First-principles data

| crystal | symmetry | functional | shear modulus [GPa] | Young's modulus [GPa] |
|---|---|---|---|---|
| Nb5Pt3O | P6_3/mcm | r²SCAN | 72 | 196 |
| Hf2AlSi | Amm2 | r²SCAN | 80 | 202 |